First-principles data

* melilite-type distrontium magnesium disilicate: r²SCAN+U ΔSCF, scaled to measurement estimated energy of Eu²⁺'s lowest 4f-5d absorption 2.83 eV